Computed values

| crystal | symmetry | case | functional | remark | result |
|---|---|---|---|---|---|
| isolated system of one neutral chromium atom and one neutral tantalum atom | - | for the lowest-energy unrestricted determinant found | scalar-relativistic r²SCAN | - | ⟨S^2⟩ at 0.7 Å separation 0.75; ⟨S^2⟩ at 0.8 Å separation 0.75; ⟨S^2⟩ at 0.9 Å separation 0.75; ⟨S^2⟩ at 1 Å separation 0.75; ⟨S^2⟩ at 1.1 Å separation 0.75; ⟨S^2⟩ at 1.2 Å separation 0.75 |
| aqueous-phase Y–O bond scission by HF + H3O⁺ in the Y2O3 model cluster Y(OH)F(H2O)-OY(OH)2(H2O) | - | via initial addition of the incoming ligand to the metal, 1 M etchant as a preformed complex, 3 added explicit waters | PBE0-D3(BJ)/SMD//B3LYP-D4 | this method missed its lab check; includes the metal's uptake of water; the metal may hold too few waters; forms with a further bridge, which can be much lower, were left out | complexation free energy at 25 °C (reactant complex minus separated reactants) -158.8 kJ mol⁻¹; G(TS1) − G(separated reactants) for Y–F formation at 25 °C -151.9 kJ mol⁻¹; free energy at 25 °C of the intermediate with the bond unbroken and a new non-aqua ligand on the metal centre, relative to the isolated reactants -201.5 kJ mol⁻¹; ΔG of the product complex vs. separated reactants (25 °C) -161.8 kJ mol⁻¹ |
| RhAl | Pm-3m | randomly placed interstitial N atoms, 2.8 per 100 lattice sites | PBEsol | - | DOS at E_F 0.31 states/(eV atom) |
| isolated system of one neutral oxygen atom and one neutral ruthenium atom | - | classical trajectories on the repulsive branch of the lowest potential curve found, at the stated c.m. energy | scalar-relativistic MP2 | not checked against measurements | momentum transfer cross-section σ_mt at a collision energy of 100 eV 2.44 Å²; momentum transfer cross-section σ_mt at a collision energy of 300 eV 1.54 Å²; momentum transfer cross-section σ_mt at a collision energy of 1000 eV 0.809 Å² |
| hydroxylated wurtzite ZnO(0001), with 5.6 bridging OH per nm² | - | surface O atom (bonded to H and 3 Zn; level with the adsorbate-free surface's top heavy atom) beside the adsorbed product of the step OH* + EtSH → SEt* + H2O, coverage 0.92 per nm² | r²SCAN ΔSCF on r²SCAN+rVV10 geometries | its lab check passed, but had no case like this; the slab has an unscreened polarization field; the product may have lower forms | relaxation contribution to the O 1s chemical shift with respect to the substrate peak 1.02 eV |
| cleavage of the W(N2)–CO bond in gas-phase W(CO)(N2) | - | - | B2GP-PLYP-D3(BJ)//ωB97X-D3(BJ) | not checked against measurements; includes a large, rough spin-orbit shift; a ground state's spin is unsure | 0 K bond dissociation energy 1.38 eV |
| dissociation of adsorbed O2 into 2 adsorbed O atoms on Co/Si-terminated CoSi2(110) | - | - | RPBE//rev-vdW-DF2 | not checked against measurements | energy of reaction with all species adsorbed separately -4.27 eV |
| CCHCHCHC adsorbate on the Al/Ni-terminated NiAl(110) facet | - | - | rev-vdW-DF2 | - | shortest C-Ni distance (adsorbate C, surface Ni) 1.86 Å; shortest C-Al distance (adsorbate C, surface Al) 2.11 Å; d_max(C-C) within the adsorbate 1.42 Å; max. C-H bond length (adsorbate) 1.10 Å |
| adsorbate layer of CH3 on Mo5Si3(110) with Si termination | - | A = 1.01 nm² | rev-vdW-DF2 | not checked against measurements; the surface itself rearranges; a forced packing, past saturation | average E_ads at 14.9 adsorbates/nm², negative for exothermic adsorption -0.97 eV |
| amorphous In-Ga oxide (In:Ga = 3:1) | - | O atom (bonded to 2 In and 1 Ga; 3.37 Å from the defect) at an O vacancy holding one H (charge -1; as H on metal; the missing O was bonded to 1 In and 2 Ga; nearest metals Ga at 1.7 Å, Ga at 1.9 Å, In at 2.0 Å, In at 3.2 Å and Ga at 3.2 Å) | HSE06 on r²SCAN geometries | such values missed their lab check; a learned potential made the glass; it may ionize in a larger cell; metals trap two of the electrons, and in HSE06 such forms are almost never as stable as charge +1 | oxygen-17 quadrupolar coupling C_Q 4.07 MHz |
| orthorhombic Ta3N5 | - | interstitial Cr atom (Cr_i) | DD-RSH-CAM | a lower state may be missing; this method missed its lab check on levels | zero-phonon line (ZPL) for electron capture at q = +3 1.55 eV; E_rel (e⁻ capture at q = +3) 1.02 eV; mean phonon energy E_ph for capture of an electron by the +3 charge state 55 meV; S (Huang–Rhys, lower bound) for e⁻ capture at q = +3 18.7; classical energy barrier to non-radiative electron capture by the defect in charge state +3 0.07 eV |
| [Fe(C5H9NO2)(OH)(H2O)4]²⁺(aq) | - | octahedral, sextet, ligand bound by 1 carboxyl O, protonated at amine N; ligand, in any protonation state: L-prolinate | ωB97M-V/SMD//B3LYP-D4 with 12 explicit outer waters | - | Σq_IAO(outer H2O) 0.44 e |
| amorphous gallium zinc oxide (Ga:Zn = 1:5 in atomic ratio) with interstitial hydrogen | - | q = +1, O–H group with O–Zn = 1.99, 1.99, 2.11 Å and H···O = 1.63 Å to the next O | r²SCAN | a learned potential made the glass; this method's wavenumbers just missed their lab check | O-H stretching mode frequency (harmonic) 3091 cm-1; d(O–H) 0.993 Å; Bader charge of H 0.61 e |
| amorphous GeO2 | - | reaction Ge-O + HF → Ge-F + H-O of one molecule with one Ge-O bond, at one 1.76 Å bond picked as typical, with the attacked Ge bonded to O at 1.75, O at 1.76, O at 1.77 and O at 1.77 Å, and the leaving O to 2 Ge at an angle of 126° to the bond | r²SCAN+rVV10 | a learned potential made the glass; the attacked bond doesn't fully break | zero-point energy (ZPE) contribution to the transition state energy, referenced to the isolated molecule and the empty glass 0.00 eV; ΔZPE of reaction (vs. free molecule + bare glass) 0.10 eV |
| the aqueous cleavage of the Si-Sn bond of SiH3-SnH3 (a cluster model of SiGeSn) by HF2⁻ | - | 3 further explicit waters, etchant at 1 mol/L, associative path | ωB97M-V/C-PCM//B3LYP-D4 | this method missed its lab check | complexation free energy at 25 °C (reactant complex minus separated reactants) 38.5 kJ mol⁻¹; G(TS1) − G(separated reactants) for Si–F formation at 25 °C 53.3 kJ mol⁻¹; Gibbs free energy of the first intermediate (adduct) relative to the separated reactants at 25 °C 34.0 kJ mol⁻¹; Gibbs energy of the 2nd intermediate with respect to the infinitely separated reactants at 25 °C (bond ruptured, new group attached to the centre) 38.2 kJ mol⁻¹; relative free energy ΔG of the bond-cleaved intermediate Int3 bearing a new group on the centre at 25 °C (separated reactants taken as zero) 31.3 kJ mol⁻¹; ΔG(TS4) vs. separated reactants (H transfer, 25 °C) 37.5 kJ mol⁻¹ |
| scission of surface-bound RhCl(CO)2 into surface-bound RhCl(CO) and CO on Rh(111) predosed with H to 6.0 atoms/nm² | - | A = 1.01 nm² | optB88-vdW//rev-vdW-DF2 | the same calculation in rev-vdW-DF2 missed its lab check on clean surfaces' barriers; the saddle has no imaginary mode on a rigid slab; the saddle is mainly another motion than the bond's breaking | barrier height from the adsorbed reactant to the transition state 0.16 eV; saddle-point energy with respect to the gaseous reactant -3.19 eV; difference in gas-referenced transition-state energy between the covered and clean surfaces (covered − clean) 0.07 eV |
| product adduct in the gas-phase ligand-exchange reaction of SnCl4 with Zn(C2H5)2 to give Sn(C2H5)Cl3 and Zn(C2H5)Cl | - | spin multiplicity 1 | ωB97X-D3(BJ) | - | r_Sn–Cl (bond cleaved in the reaction) 3.06 Å; Mayer bond index of the Sn-Cl bond that the reaction cleaves 0.19; r_Zn–C (bond cleaved in the reaction) 4.69 Å; Mayer bond index of the Zn-C bond that the reaction cleaves 0.00; Sn–C separation for the bond created by the reaction 2.11 Å; Mayer bond order of the Sn–C bond formed in the reaction 1.04 |
| zinc blende AlN with Zn on 18.8% of the cation sites and compensating vacancies on 6.25% of the N sites | - | stress-free, one quasi-random Al39Zn9N45 cell | PBEsol | not checked against measurements | unit-cell dimension a 4.439 Å |
| Ba2MgIr4Ge4 | Cmcm | r2SCAN structure, axes b < a < c | PBEsol + Boltzmann transport with a constant mean free path | the same calculation in r2SCAN missed its lab check; a component's sign depends on the scattering that is assumed; so anisotropic that a polycrystal's value can lie far from the mean | initial slope dρ_H/dB of the ordinary Hall resistivity for B ∥ a at 295 K (negative if electron-like) 5.50 ×10⁻¹⁰ m³/C; ordinary Hall effect (OHE) coefficient in a weak b-axis magnetic field at 295 K (negative for electrons) 7.47 ×10⁻¹⁰ m³/C; low-field ordinary R_H (295 K, H ∥ c) 12.1 ×10⁻¹⁰ m³/C; orientationally averaged weak-field ordinary Hall coefficient at 295 K 8.35 ×10⁻¹⁰ m³/C |
| the gas-phase dissociation NiH(acac) → NiH + acac | - | acac: acetylacetonato | PBE0-D3(BJ)//ωB97X-D3(BJ) | not checked against measurements | 0 K bond dissociation energy 3.55 eV |
| reaction Mo(PhEt)2* → Mo(cyclo[C(CHCH3)CHCHCHCHCH])(PhEt)* + H* on Mo(110) precovered with 9.1 O per nm² | - | 1.75 nm² cell, PhEt: ethylbenzene | rev-vdW-DF2 | this method missed its lab check on clean surfaces' barriers; includes a transfer of charge that depends on the cell, and is probably overstated | barrier height from the adsorbed reactant to the transition state 0.70 eV |
| neutral loss of NH2 on electron ionization of gaseous CoF2(NH2) (products: CoF2⁺ + NH2 + 2 e⁻) | - | - | B2GP-PLYP-D3(BJ)//ωB97X-D3(BJ) | not checked against measurements | thermodynamic threshold (T = 0 K) 12.73 eV |
| gaseous AlH(tBu)⁺ | - | singlet, cation of: (tert-butyl)hydridoaluminium | ωB97X-D3(BJ) | - | Hirshfeld charge of the aluminum atom 0.92 e; Hirshfeld charge on the terminal H atom bonded to the central Al -0.07 e; Hirshfeld charge on the tert-butyl group 0.15 e |
| Co | P6_3/mmc, no. 194 | cleavage fracture on a (0001) plane decorated with In_Co substitutional defects, In areal density 4.78 nm⁻², i.e. 1 per 4 in-plane primitive cells, uncharged cell, interlayer spacing 1.98 Å at the cut | PBEsol | - | max. atomic magnetic moment (rigid opening displacement δ = 0.25 Å) 1.69 μ_B; max. atomic magnetic moment (rigid opening displacement δ = 0.45 Å) 1.73 μ_B; max. atomic magnetic moment (rigid opening displacement δ = 0.53 Å) 1.74 μ_B; max. atomic magnetic moment (rigid opening displacement δ = 0.65 Å) 1.75 μ_B; max. atomic magnetic moment (rigid opening displacement δ = 0.9 Å) 1.77 μ_B; max. atomic magnetic moment (rigid opening displacement δ = 1.4 Å) 1.78 μ_B |